First-principles data

crystal & symmetry & system & functional & remark & defect formation enthalpy ΔHf [eV] \\
\hline
ordered Sc0.5Al0.5N & Pmmm & V_Sc^0 defect, under +1.6% of biaxial strain in the (100) plane ({110} on the underlying cubic axes), 64-atom cell, from the pure elements & SevenNet-0 (machine-learned potential) & - & 6.3 \\
GeSi4C & P3m1 & Si_Ge^0 defect, 24-atom cell, from the pure elements & MACE-MPA-0 (machine-learned potential) & - & -0.2 \\
CuCo2S4 & I41/amd & neutral Cu-on-S antisite, 28-atom cell, from the pure elements & PBE & - & 1.9 \\
NaScZn4As4 & P-1 & V_Zn^0 defect (7-fold site), 30-atom cell, from the pure elements & PBEsol & - & 1.3 \\
sillimanite (Al2SiO5) & - & V_Al^0 defect (4-fold site), 32-atom cell, from the pure elements & LDA & doubtful: it includes the strain energy of another functional's geometry & 13.9 \\
LaCo2B2 & I4/mmm & V_Co^0 defect, 25-atom cell, from the pure elements & PET-OMat-S (machine-learned potential) & - & 3.2 \\
ordered Mg0.5Zn0.5Al2O4 & Cm & V_O^0 defect (site 4 of 8), 28-atom cell, from the pure elements & PBE & - & 4.0 \\
VSeO4 & P21/c & neutral Se vacancy, 48-atom cell, from the pure elements & optB88-vdW & doubtful: it includes the strain energy of another functional's geometry & -1.6 \\
fcc palladium & - & Pd_i^0 defect, 27-atom cell, from the pure elements & SevenNet-0 (machine-learned potential) & - & 4.1 \\
Sr4SiIBr3 & P-43m & neutral Br vacancy, 36-atom cell, from the pure elements & revPBE & doubtful: it includes the strain energy of another functional's geometry & 3.3 \\
aluminum trifluoride (AlF3) & Pm-3m & H_i^0 defect, 32-atom cell, Al-rich & PBEsol & - & 2.5 \\
zinc telluride (ZnTe) & I-4m2 & V_Zn^0 defect, under +1.6% of biaxial strain in the (001) plane, 32-atom cell, Te-rich & PBEsol & - & 1.5 \\
gallium monosulfide (GaS) & - & V_Ga^0 defect in a sheet, 36-atom cell, S-rich & PBE & doubtful: it includes the strain energy of another functional's geometry & 1.6 \\
ordered Ga0.5Al0.5N & P3m1 & Al_Ga^0 defect (site 1 of 2), 32-atom cell, from the pure elements & MACE-MPA-0 (machine-learned potential) & - & -1.9 \\
rutile titanium(IV) oxide & P4_2/mnm & V_O^0 defect, 24-atom cell, O-rich & SevenNet-0 (machine-learned potential) & - & 4.2 \\
La2SSe2 & P-6m2 & S_Se^0 defect, 35-atom cell, from the pure elements & MACE-MPA-0 (machine-learned potential) & - & -0.1 \\